compound  space group  theory  result
C40H26K2O8  C2/c  r2SCAN+rVV10  first-neighbor distance r(H–C) 1.08 Å; first-neighbor distance r(H–O) 1.21 Å; first-neighbor distance r(C–O) 1.24 Å; first-neighbor distance r(C–C) 1.38 Å; first-neighbor distance r(K–O) 2.70 Å
BaYAgTe2S  Cmcm  r2SCAN+rVV10  elastic constant C44 29.8 GPa; elastic constant C55 26.0 GPa; elastic constant C66 33.1 GPa
C7H17NaO10  P21  r2SCAN+rVV10 shifted to the HSE06 gap  direct absorption onset at α = 1 μm⁻¹ 6.60 eV; computed absorption onset relative to the band gap 0.07 eV; direct absorption onset at α = 10 μm⁻¹ 7.87 eV; α at 589 nm (direct transitions only) 0.00 per μm; limiting efficiency of a 0.5-micrometre-thick solar cell based on the direct absorption spectrum 0.0 %
Cs2LiCmCl6  Fm-3m  HSE06 hybrid DFT  computed electronic band gap 6.10 eV
N8NbTi7  Fm-3m  r2SCAN meta-GGA  bulk modulus K 301 GPa
Y4GeSiTe2  P2/m  HSE06 hybrid DFT  computed band-gap energy (incl. SOC) 0.00 eV
C12H9I2N3Pb  Cc  r2SCAN+rVV10  formation energy per atom -0.10 eV per atom
PtScSn  P-62m  r2SCAN meta-GGA  partial DOS of Sc 3d states at EF per eV and Sc atom 0.42; partial DOS of Pt 5d states at EF per eV and Pt atom 0.13; partial DOS of Sn 5s states at EF per eV and Sn atom 0.025; partial DOS of Sn 5p states at EF per eV and Sn atom 0.23
CaMnO8P2  P-3  r2SCAN+U  net magnetic moment μ 0.25 μB per atom
C14H20O2S  P1  r2SCAN meta-GGA  r²SCAN energy gap without spin-orbit interaction 3.43 eV
C10H14N2O4  P-1  r2SCAN+rVV10  convex hull distance ΔE_hull 196 meV per atom; cohesive energy of the solid 4.69 eV per atom; crystal density 1.57 g/cm3
Ba7Ca2Mn3V2O20  R-3m  r2SCAN+U  me* 8.50 m₀
Ti2Pd2Cu2InGa  P-4m2  r2SCAN meta-GGA  partial DOS of Ti 3d states at EF per eV and Ti atom 1.17; partial DOS of Pd 4d states at EF per eV and Pd atom 0.17; partial DOS of Cu 3d states at EF per eV and Cu atom 0.16; partial DOS of In 5s states at EF per eV and In atom 0.014; partial DOS of In 5p states at EF per eV and In atom 0.19; partial DOS of Ga 4s states at EF per eV and Ga atom 0.016
Sc4MgCu3  Pmmm  r2SCAN meta-GGA  formation energy per atom -0.16 eV per atom
Ag2CaZn2  I4/mmm  r2SCAN meta-GGA  interband ε2 at 3 eV 2.2; interband ε2 at 5 eV 4.2
AgLi2Pb  F-43m  r2SCAN meta-GGA  interband ε2 at 3 eV 15; interband ε2 at 5 eV 5.2